Task: estimate the transition-state theory on rev-vdW-DF2//r2SCAN+rVV10 (no better than guessing on published processes) result for the initial uptake of bis(ethylcyclopentadienyl)ruthenium with no inhibitor on bare Ru(0001) versus bare amorphous HfO2 (precursor at 10 Pa) (remark: this method missed its lab check on sticking probabilities; first steps on ideal surfaces, not a film's selectivity; one patch of a glass that a learned potential made; this approach missed its lab check on selectivity; uptake on Ru(0001) may be too high; uptake on bare HfO2 may be too low).
Answer: log10 uptake-rate selectivity of Ru(0001) over bare HfO2 at 250 °C 16.7 and log10 uptake-rate selectivity of Ru(0001) over bare HfO2 at 350 °C 15.3